Calculated properties

1. triclinic RbCdIrI2Br2Cl2 in P1, triclinic: DFT-LDA (remark: doubtful: it includes the strain energy of another functional's geometry) alloy formation enthalpy from the C2 parent compounds RbCdIrBr4Cl2 and RbCdIrI4Cl2 -5.205 meV atom⁻¹